{"formula": "gaseous Fe(acac)2", "case": "name: bis(acetylacetonato)iron", "xc": "ωB97M-V without VV10//ωB97X-D3(BJ)", "remark": "not checked against measurements", "orientationally averaged static electronic polarizability [Å^3]": 25.3}
{"formula": "gaseous PbI4", "case": "name: lead tetraiodide", "xc": "ωB97M-V without VV10//ωB97X-D3(BJ)", "remark": "not checked against measurements", "orientationally averaged static electronic polarizability [Å^3]": 29.8}
{"formula": "gaseous MoF5(SMe)", "case": "name: pentafluoro(methanethiolato)molybdenum", "xc": "ωB97M-V without VV10//ωB97X-D3(BJ)", "remark": "not checked against measurements", "orientationally averaged static electronic polarizability [Å^3]": 12.9}
{"formula": "gaseous Rh(CO)2", "case": "name: dicarbonylrhodium", "xc": "ωB97M-V without VV10//ωB97X-D3(BJ)", "remark": "not checked against measurements", "orientationally averaged static electronic polarizability [Å^3]": 9.92}
{"formula": "gaseous EtSH", "case": "name: ethanethiol", "xc": "ωB97M-V without VV10//ωB97X-D3(BJ)", "remark": "not checked against measurements", "orientationally averaged static electronic polarizability [Å^3]": 7.36}
{"formula": "gaseous SiMe3(CH2tBu)", "case": "name: trimethyl(neopentyl)silane", "xc": "ωB97M-V without VV10//ωB97X-D3(BJ)", "remark": "not checked against measurements", "orientationally averaged static electronic polarizability [Å^3]": 18.8}
{"formula": "gaseous Ru(acac)", "case": "name: (acetylacetonato)ruthenium", "xc": "ωB97M-V without VV10//ωB97X-D3(BJ)", "remark": "not checked against measurements; a ground state's spin is unsure", "orientationally averaged static electronic polarizability [Å^3]": 16.8}
{"formula": "gaseous MgCp", "case": "name: (cyclopentadienyl)magnesium", "xc": "ωB97M-V without VV10//ωB97X-D3(BJ)", "remark": "not checked against measurements", "orientationally averaged static electronic polarizability [Å^3]": 14.6}
{"formula": "gaseous W(CO)4(CNMe)", "case": "name: tetracarbonyl(methyl isocyanide)tungsten", "xc": "ωB97M-V without VV10//ωB97X-D3(BJ)", "remark": "not checked against measurements", "orientationally averaged static electronic polarizability [Å^3]": 23.5}
{"formula": "gaseous Zr(NHMe)(OMe)3", "case": "name: trimethoxo(methylamido)zirconium", "xc": "ωB97M-V without VV10//ωB97X-D3(BJ)", "remark": "not checked against measurements", "orientationally averaged static electronic polarizability [Å^3]": 17.7}
{"formula": "gaseous CrCl2", "case": "name: chromium dichloride", "xc": "ωB97M-V without VV10//ωB97X-D3(BJ)", "remark": "not checked against measurements", "orientationally averaged static electronic polarizability [Å^3]": 8.85}
{"formula": "gaseous RhH(chd)", "case": "name: (1,3-cyclohexadiene)hydridorhodium", "xc": "ωB97M-V without VV10//ωB97X-D3(BJ)", "remark": "not checked against measurements", "orientationally averaged static electronic polarizability [Å^3]": 15.2}
{"formula": "gaseous MoCl4(OiPr)", "case": "name: tetrachloro(isopropoxo)molybdenum", "xc": "ωB97M-V without VV10//ωB97X-D3(BJ)", "remark": "not checked against measurements", "orientationally averaged static electronic polarizability [Å^3]": 22.2}
{"formula": "gaseous ZrF2Cl2", "case": "name: dichlorodifluorozirconium", "xc": "ωB97M-V without VV10//ωB97X-D3(BJ)", "remark": "not checked against measurements", "orientationally averaged static electronic polarizability [Å^3]": 9.70}
{"formula": "gaseous Si(tBu)Cl2", "case": "name: (tert-butyl)dichlorosilicon", "xc": "ωB97M-V without VV10//ωB97X-D3(BJ)", "remark": "not checked against measurements", "orientationally averaged static electronic polarizability [Å^3]": 15.9}
{"formula": "gaseous SiMe2(NHSiMe3)", "case": "name: dimethyl(trimethylsilylamido)silicon", "xc": "ωB97M-V without VV10//ωB97X-D3(BJ)", "remark": "not checked against measurements", "orientationally averaged static electronic polarizability [Å^3]": 19.3}